compound	system	functional	remark	isotropic ¹⁷O hyperfine coupling a [MHz]	axial ¹⁷O hyperfine coupling b (A∥ = a + 2b) [MHz]	quadrupole coupling eQVzz/h of ¹⁷O [MHz]	net spin on the atom (in its Voronoi cell) [electrons]
monoclinic HfO2	substitutional Mg on the Hf site neighboring substitutional S on the O site, charge +1, spin 1/2, on the O site with 3 Hf at a mean 2.08 Å, about C1 symmetry, nucleus: O with 4 Hf at 2.12 to 2.37 Å, 3.14 Å from the atom with the most spin	PBEsol on HSE06 geometries	this charge is never the stable one	-4.42	-4.34	-0.97	0.032